Calculated properties

Calculations on Ag2PtBr6 in C2/m with r2SCAN+rVV10 yield a formation enthalpy of -0.38 eV/atom. When Ag2PtBr6 (phase not stated) is measured, the formation enthalpy is -398 kJ/mol (single crystal, 298 K).
With optB86b-vdW, we obtain for delafossite copper indium oxide a magnetization M of 0.00 μ_B/atom.
Calculations on TiTa2S6 in P-31m with r2SCAN, from the Fermi surface yield an average Drude plasma frequency of 4.03 eV.
Calculations on Li3Sn in R-3m with r2SCAN, for the best-conducting or the mean polarisation (remark: above a zero of ε1 at 1.46 eV that is too damped to count) yield an energy of the first plasmon for the polarisation of highest conductivity or averaged over polarisations of 11.96 eV.
Calculations on YZn12 in I4/mmm with r2SCAN+rVV10 yield a ρ of 7.50 g/cc, a signed distance to the hull of all other phases (positive above) of 0 meV atom⁻¹, an atomization energy per atom of 2.11 eV/atom and a density of states at the Fermi energy of 0.18 per eV per atom.
Calculations on gamma-gallium monoselenide with optB86b-vdW yield a ρ of 4.96 g/cc and a signed distance to the hull of all other phases (positive above) of -69 meV atom⁻¹. Measurements on GaSe (phase not stated) find a density of 5.03 g/cm³ (298 K).
Calculations on Ti2Os in P-3m1 with r²SCAN yield an atomic volume of 15.3 Å^3/atom.
Calculations on CsCuC2 in P42/mmc with HSE06 yield a calculated minimum direct band gap of 2.75 eV.
With r2SCAN, for the best-conducting or the mean polarisation, we obtain for Mg2Pd in I4/mmm an energy of the first plasmon for the polarisation of highest conductivity or averaged over polarisations of 10.71 eV.
With HSE06, we obtain for PtHfSe2S2 in P-3m1 a calculated E_g of 1.08 eV.
With phonons alone in PBEsol, at 300 K, we obtain for ScNiAsH in P4/nmm an electron λ_mfp(300 K) of 6.1 nm.
With r2SCAN+rVV10, we obtain for Y3SbTeSe2 in P4/mmm a ρ of 5.31 g/cc, an atomization energy per atom of 5.08 eV/atom and a density of states at the Fermi energy of 0.032 per eV per atom.